formula & symmetry & system & theory & remark & result \\
\hline
two-atom system of uncharged Mg and Mo in free space & - & lowest electronic state found, relative to the separate atoms & scalar-relativistic r2SCAN & not checked against measurements & interaction energy (0.2 Å apart) 9410.4 eV; interaction energy (0.25 Å apart) 5796.0 eV; interaction energy (0.3 Å apart) 3774.5 eV; interaction energy (0.35 Å apart) 2592.3 eV; interaction energy (0.4 Å apart) 1861.4 eV; interaction energy (0.45 Å apart) 1370.7 eV \\
Ru–ligand bond scission in Ru(CH3CH(CH2)CH3)Cl(CO)3* giving RuCl(CO)3* + CH3CH(CH2)CH3* over Al-terminated RuAl(100) & - & - & optB88-vdW//rev-vdW-DF2 & the same calculation in rev-vdW-DF2 missed its lab check & activation barrier from the adsorbed reactant 0.53 eV \\
aqueous [Mn(HPO4)(H2O)5] & - & octahedral, sextet, ligand bound by 1 phosphoryl O, protonated at phosphoryl O; ligand, in any protonation state: phosphate & ωB97M-V/SMD//B3LYP-D4 with no outer waters & - & HOMO energy -8.957 eV; LUMO energy (may be a diffuse state) 0.503 eV; continuum solvation energy -342.2 kJ/mol; dipole moment 25.02 D \\
the gas-phase dissociative ionization e⁻ + SiMe3(SH) → SiMe2(SH) + CH3⁺ + 2 e⁻ & - & - & CCSD(T)//ωB97X-D3(BJ) & not checked against measurements & thermochemical threshold energy at 0 K 13.68 eV \\
bixbyite In2O3 & Ia-3 & interstitial K, in the lowest form on its migration path & DFT (r2SCAN) & a rival form or path lies close; not checked against measurements & relaxation volume (charge +1, Fermi level at the valence band top) 20.1 Å³; relaxation volume (charge +1, Fermi level at the conduction band bottom) 25.5 Å³ \\
the gas-phase dissociative electron attachment e⁻ + GaMe2(NiPr2) → GaMe2 + NiPr2⁻ & - & - & B2GP-PLYP-D3(BJ)//ωB97X-D3(BJ) & not checked against measurements & thermochemical threshold energy at 0 K 2.70 eV \\
SiO2 on diamond(111) & - & C atom (bonded to 4 C at 1.54 Å; 4.8 Å into the diamond from the interface) in a stack & r2SCAN ΔSCF on HSE06 geometries & atoms' shifts narrowly missed their lab check; one small model of the interface & core-level C 1s binding-energy shift (relative to the mean line inside the diamond) 0.00 eV \\
an isolated pair of neutral Cl and Tc atoms & - & lowest electronic state found, head-on collision, by centre-of-mass energy & scalar-relativistic CCSD(T) & not checked against measurements & distance of closest approach (at 1000 eV) 0.551 Å; distance of closest approach (at 3000 eV) 0.377 Å \\
4H-SiC & P63mc & N on C's site next to a vacancy of C, 4H polytype, charge 0, Cs symmetry & DFT (r2SCAN) & - & mean distance from N to 3 Si neighbours (for the defect's N) 1.802 Å; net spin moment 1 μB \\
gaseous YCl3(C2H4)⁻ & - & doublet, anion of: trichloro(ethylene)yttrium & ωB97X-D3(BJ) & - & shortest Y-Cl distance (center to ligand) 2.523 Å; longest Y-Cl distance (center to ligand) 2.534 Å; shortest Y-C distance (center to ligand) 2.494 Å; longest Y-C distance (center to ligand) 2.519 Å; smallest C2H4-Y-Cl angle 105 degrees; largest C2H4-Y-Cl angle 112 degrees \\
otherwise clean GaAs(110) surface & - & reaction C2H5* → H* + C2H4(g) (β-hydride elimination; the group's β H atom goes to a surface As atom that is bonded to its site) at two bonded surface atoms (Ga-C2H5 and bare As), 1.35 nm² cell & RPBE//r2SCAN+rVV10 & not checked against measurements & activation barrier 1.63 eV; reverse barrier (from the adsorbed products) 0.52 eV; overall barrier (largest rise from any state to a later one, desorption included) 1.63 eV \\
sulfur on the nitrogen site in freestanding monolayer h-BN & - & - & rev-vdW-DF2 & depends on the cell's size; not checked against measurements & formation energy when neutral (from α-S and N2 gas) 4.78 eV \\
pristine W(110) & - & Si atom (in C5H16NSi2; bonded to N and 3 C) of reacted SiMe3(NHSiMe3) (split into C5H16NSi2 (on W) and CH3 (on W)), coverage 0.88 per nm² & PBEsol ΔSCF on r2SCAN+rVV10 geometries & not checked against measurements; other products may be lower & core-level Si 2p3/2 binding-energy shift (relative to Si bonded to N and 3 C in gaseous SiMe3(NHSiMe3), after adding the adsorbate-free surface's work function) 0.00 eV \\
surface reaction MoO2I2_ads → MoOI2_ads + O_ads on single-crystal Mo(321) & - & - & harmonic transition-state theory on r2SCAN+rVV10//rev-vdW-DF2 & the same calculation in rev-vdW-DF2 missed its lab check on barriers; a bond is so stretched that an adsorbate may be little more than its pieces; it probably has a faster way to split; further bonds break past the saddle & log10 of the backward rate constant in s⁻¹ (300 °C, per site at unit coverages) 4.1 \\
rutile phase of TiO2 & - & (001) film clamped to the lattice of RuO2, space group P42/mnm & DFT (PBEsol) & not checked against measurements & lowest zone-center optical phonon (24-atom cell, no LO-TO splitting) 49 cm-1; highest zone-center optical phonon (24-atom cell, no LO-TO splitting) 846 cm-1 \\
conversion of [Sn(NH3)3(H2O)2]²⁺ to [Sn(NH3)4]²⁺ in water with uptake of one NH3 and loss of 2 H2O & - & - & PBE0-D3(BJ)/SMD//B3LYP-D4 with 12 explicit outer waters & the same calculation in ωB97M-V/SMD missed its lab check; the method's mean absolute error on like measurements is 2.2 log units & log10 of the binding constant at 25 °C 0.5 \\
amorphous InGaZnO4 generated with a cooling rate of 270 K/ps & - & O atom (bonded to 2 In and 2 Zn; 2.72 Å from the defect) at an O vacancy holding one H (charge +1; as H on metal; the missing O was bonded to 1 In and 2 Zn; nearest metals Zn at 1.8 Å, In at 2.2 Å, Zn at 2.3 Å, In at 2.8 Å and Ga at 3.1 Å) & DFT (r2SCAN) & such values missed their lab check; a learned potential made the glass; includes a lasting rearrangement of the glass; the sign means little, as η is near 1 & quadrupole coupling C_Q of ¹⁷O -2.27 MHz; field-gradient asymmetry η 0.93 \\
Si-H oxidation in Si(GeH3)2F-H (SiGe model cluster) by CH3COOOH(aq) & - & 3 further explicit waters, etchant at 1 mol/L, multistep oxidation & ωB97M-V/SMD//B3LYP-D4 & this method missed its lab check & Gibbs energy of the reactant complex relative to the separated reactants (25 °C) 21.6 kJ/mol; Gibbs energy of the first transition state relative to the separated reactants (Si-O forms and 2 H transfers, 25 °C) 45.2 kJ/mol; Gibbs energy of the intermediate relative to the separated reactants (adduct, 25 °C) 41.0 kJ/mol; Gibbs energy of the second transition state relative to the separated reactants (H-O forms, Si-H breaks, O-O breaks and H transfer, 25 °C) 92.2 kJ/mol; Gibbs energy of the product complex relative to the separated reactants (25 °C) -421.8 kJ/mol \\
GaN (wurtzite), Y content 33.3% of cation sites & - & (0001) film at -3% biaxial strain, one quasi-random Ga32Y16N48 cell & r2SCAN+rVV10 & not checked against measurements & electromechanical coupling kt² 3.1 % \\
clean (-111)-oriented monoclinic HfO2 surface & - & Si atom (in SiH3; bonded to 3 H, and to O of the surface) of reacted trisilylamine (split into SiH3 (on O) and H6NSi2 (on Hf)), coverage 0.76 per nm² & r2SCAN+rVV10 & other products may be lower & shortest bond length Si-H 1.48 Å; longest bond length Si-H 1.49 Å; bond length Si-O (to the surface) 1.64 Å; height above the adsorbate-free surface's top heavy atom 1.5 Å \\
tetragonal (P42/nmc) ZrO2 & - & clamped to the polar phase's (101) plane at -2% biaxial strain, in its own lowest orientation & HSE06 on r2SCAN+rVV10 geometries & not checked against measurements & calculated band gap 5.74 eV \\
Al atom dissolved interstitially in amorphous SiOCN with 11% H content & - & charge 0, mean over cells' lowest sites & DFT (r2SCAN) & the glass is a bond-switching model & Bader charge of Al 1.73 e; net spin moment 1 μB \\
hexagonal ZnO (layered, sheets fixed flat) with an average Mg cation-site occupancy of 25% and the dopants limited to every second layer perpendicular to c & - & stress-free, Zn36Mg12O48 cell & DFT-LDA & not checked against measurements & lattice constant a 3.403 Å; lattice constant c 4.313 Å \\
pristine Cu(111) & - & O atom (bonded to H and C) of intact adsorbed CF3COOH, coverage 1.14 per nm² & r2SCAN on r2SCAN+rVV10 geometries & - & Bader charge of O (ground state) -1.21 e; Bader charge of O (with the core hole, counting its charge) -0.79 e; adsorbate's gain of Bader electrons with the core hole (which overstates the charge transfer) 0.72 \\
a-InGaZnO (In:Ga:Zn = 1:4:1) & - & In atom (neighbours O at 2.05, 2.08, 2.11, 2.19 and 2.27 Å; nearest metal Ga at 2.92 Å; 3.87 Å from the defect) at an O vacancy (charge +1; the missing O was bonded to 3 Ga; nearest metals Ga at 1.8 Å, Ga at 2.0 Å, Ga at 2.2 Å, Ga at 3.1 Å and Zn at 3.1 Å) & HSE06 on r2SCAN geometries & a learned potential made the glass; it may ionize in a larger cell; this form is never the stable one in HSE06 & net s spin on the atom (in its PAW sphere) 0.006 electrons; net p spin on the atom (in its PAW sphere) 0.002 electrons; net d spin on the atom (in its PAW sphere) 0.000 electrons \\
α-gallium(III) nitride & - & oxygen at an interstitial site, charge -2 & DFT (r2SCAN) & - & distance from O to N (the 4th to 6th nearest N) 2.51 Å; stretching force constant between O and N (the 4th to 6th nearest N) 5.9 eV/Å² \\
bare Ru(10-10) surface & - & removal of one surface atom as Ru(g), 0.92 nm² cell & r2SCAN+rVV10 & not checked against measurements; an upper bound; its electronic state is in doubt; r2SCAN+rVV10's magnetism here may be an artefact & removal energy (at the easiest site found, with any ligands taken from the surface) 7.91 eV \\
ferroelectric LiNbO3 & R3c & interstitial Ti, with the pure elements as reservoirs & hybrid DFT (HSE06) & a lower state may be missing; a hybrid suits this metal reservoir poorly; not checked against measurements & formation energy with Fermi level at valence band top (charge +2) -9.12 eV \\
the gas-phase dissociation ZrCl3(NHtBu)⁺ → ZrCl3 + NHtBu⁺ (rearranged) & - & - & ωB97M-V//ωB97X-D3(BJ) & not checked against measurements & dissociation energy at 0 K 0.29 eV \\
CHCHC adsorbed on Rh(211) precovered with 5.6 O per nm² & - & 1.07 nm² cell & rev-vdW-DF2 & the search may have missed a lower arrangement of the layer & shortest bond from adsorbate C to surface Rh 1.96 Å; longest C-C bond length within the adsorbate 1.44 Å; C-H bond length within the adsorbate 1.10 Å \\
tBuOH adsorbed on hydroxylated α-Al2O3(0001), with 15.3 bridging OH per nm² & - & coverage 0.73 per nm², intact & r2SCAN+rVV10 & - & shortest hydrogen bond (O-H···O, from the adsorbate's H to the acceptor) 1.62 Å; largest change in O-H bond length on adsorption 0.036 Å \\
reaction [Cu(H2O)4]⁺ + I⁻ ⇌ [CuI(H2O)3] + H2O in aqueous solution & - & - & PBE0-D3(BJ)/SMD//B3LYP-D4 with no outer waters & the same calculation in ωB97M-V/SMD missed its lab check; the method's mean absolute error on like measurements is 8.8 log units & log10 of the binding constant at 25 °C 10.1 \\